First-principles data

With B3LYP-D4/C-PCM with 12 explicit outer waters, we obtain for [WO(C<sub>6</sub>H<sub>4</sub>O<sub>2</sub>)(C<sub>6</sub>H<sub>5</sub>O<sub>2</sub>)<sub>2</sub>] in water (octahedral, singlet, ligand bound by 4 phenolic O and 1 phenolic OH, protonated at coordinated phenolic O and phenolic O; ligand, in any protonation state: catecholate) an average tungsten–phenolic O bond length of 1.946 Å, a mean bond length from W to the ligand's phenolic OH of 2.311 Å, an average tungsten–oxo bond length of 1.728 Å, a number of H-bonds donated by the solute to the outer waters of 2 and a number of H-bonds accepted from outer-shell waters of 4.